{"formula": "beta-trilithium vanadate", "case": "+1.6% uniaxial strain along [010]", "xc": "SevenNet-0 (machine-learned potential)", "energy relative to the unstrained cell [meV/atom]": 0.634, "uniaxial stress, positive in tension [GPa]": 1.155}
{"formula": "Hg3Bi", "sg": "Fm-3m, #225", "xc": "DFT (PBEsol)", "remark": "without LO-TO splitting", "highest zone-center phonon frequency [cm⁻¹]": 60}
{"formula": "Sn3Al", "sg": "P4/mmm, #123", "xc": "PET-OMAD-S (machine-learned potential)", "volume [Å³ per atom]": 23.9}
{"formula": "FePtPdNi", "sg": "Pmmm, #47", "xc": "DFT (PBE)", "lattice constant a [Å]": 3.673, "lattice constant b [Å]": 3.843, "lattice constant c [Å]": 3.868, "density [g/cm³]": 12.65, "mean distance to the nearest neighbour [Å]": 2.658, "shortest distance from Ni to its first shell of neighbours [Å]": 2.658}
{"formula": "SrIBr", "sg": "P4/nmm", "xc": "PBE+D3(BJ)", "volume [Å³ per atom]": 37.3}
{"formula": "HfWS2Se2", "case": "two-dimensional (2D) nanosheet, on the lattice of HfZrS2Se2", "xc": "PW91", "calculated band gap [eV]": 0.00}
{"formula": "GaN (gallium(III) nitride)", "case": "two-dimensional (2D) nanosheet", "xc": "PBE+D4", "electron affinity [eV]": 3.07}
{"formula": "RbAu (rubidium auride)", "sg": "Pm-3m, #221", "xc": "HSE06 hybrid DFT", "calculated band gap [eV]": 0.45}
{"formula": "WMoS2Se2", "case": "sheet", "xc": "PET-OMAD-S (machine-learned potential)", "remark": "without LO-TO splitting", "highest zone-center phonon frequency [cm⁻¹]": 429}
{"formula": "ordered Pb3P0.5As1.5", "sg": "R-3m, #166", "case": "+1% biaxial strain in the (0001) plane", "xc": "DFT (PBE)", "energy relative to the unstrained cell [meV/atom]": 0.756, "mean in-plane stress, positive in tension [GPa]": 0.388}
{"formula": "WMoS3Te", "sg": "P3m1, #156", "case": "+1% biaxial strain in the (0001) plane", "xc": "PET-OMat-S+D3(BJ) (machine-learned potential)", "energy relative to the unstrained cell [meV/atom]": 2.685, "mean in-plane stress, positive in tension [GPa]": 2.272}
{"formula": "Ti2SiPb", "sg": "P-6m2, #187", "case": "-1% biaxial strain in the (0001) plane", "xc": "DFT (PBE)", "volume [Å³ per atom]": 19.9}
{"formula": "HfPtSe4", "sg": "P2/m, #10", "case": "+0.5% uniaxial strain along [001]", "xc": "PBE+D3(BJ)", "lattice constant a [Å]": 5.870, "lattice constant b [Å]": 3.740, "lattice constant c [Å]": 6.141, "density [g/cm³]": 8.498, "mean distance to the nearest neighbour [Å]": 2.576, "shortest distance from Pt to its first shell of neighbours [Å]": 2.545}
{"formula": "W2Mo", "sg": "Fmmm", "case": "-0.75% uniaxial strain along [010]", "xc": "r2SCAN meta-GGA", "lattice constant a [Å]": 3.171, "lattice constant b [Å]": 4.442, "lattice constant c [Å]": 13.49, "density [g/cm³]": 16.21, "mean distance to the nearest neighbour [Å]": 2.729, "shortest distance from W to its first shell of neighbours [Å]": 2.729}
{"formula": "Ba2CuMnF9", "sg": "P2_1, #4", "xc": "PBE+U", "net magnetic moment [μB per atom]": 0.23}
{"formula": "GeSSe", "case": "two-dimensional (2D) nanosheet", "xc": "r2SCAN meta-GGA", "lowest optical phonon at the zone centre (negative if imaginary) [cm⁻¹]": 140.4}